Calculated properties

r²SCAN predicts that ZnO in P3m1 (uniaxial strain ∥ [11-20]: +2.4%) has a mean transverse strain of -0.934 %.

HSE predicts that delafossite AlCuO2 in R-3m (uniaxial strain ∥ [0001]: -2%) has a mean transverse strain of 0.499 %.

r²SCAN predicts that ScAuIn5 in P4/mmm (-3% uniaxial strain along [001]) has a mean transverse strain of 1.115 %.

r²SCAN predicts that Ga3NiLa in I4mm (uniaxial strain ∥ [001]: +1.5%) has a mean transverse strain of -0.517 %.

r²SCAN gives Ti2VNi3 in R-3m (+2% uniaxial strain along [1-100]) a mean transverse strain of -0.523 %.

r²SCAN predicts that BiScBa2N6 in P4/mmm (uniaxial strain ∥ [110]: +0.8%) has a mean transverse strain of -0.331 %.

r²SCAN predicts that Ti2W3Si2C7 in R3m (uniaxial strain ∥ [0001]: +1%) has a mean transverse strain of -0.322 %.

GGA-PBEsol predicts that NpNi2Ge2 in P4/mmm (+1% uniaxial strain along [001]) (remark: doubtful: the reference from which the result counts may be unsound) has a mean transverse strain of -0.428 %.

r²SCAN gives AuAgCo4Zr6 in I4/mmm (uniaxial strain ∥ [001]: +0.5%) a mean transverse strain of -0.231 %.

HSE gives Zn5MgSe2Te4 in P3m1 (uniaxial strain ∥ [1-100]: +1.5%) a mean transverse strain of -0.420 %.

HSE06+D3 predicts that W2Mo2S7Te in P3m1 (uniaxial strain ∥ [11-20]: -0.8%) has a mean transverse strain of 0.169 %.

r²SCAN+rVV10 gives CrCu2Se4 in I-42m (uniaxial strain ∥ [001]: +1%) a mean transverse strain of -0.138 %.

r²SCAN gives GaCu4Y5 in P4/mmm (uniaxial strain ∥ [001]: -1.2%) a mean transverse strain of 0.328 %.

r²SCAN predicts that Sn4CuPd in P4/mmm (uniaxial strain ∥ [001]: -0.75%) has a mean transverse strain of 0.267 %.

r²SCAN gives Al5Ni4Ru in P4/mmm (uniaxial strain ∥ [001]: +1.5%) a mean transverse strain of -0.542 %.

r²SCAN predicts that Co5Ga4Al in P4/mmm (-0.75% uniaxial strain along [110]) has a mean transverse strain of 0.212 %.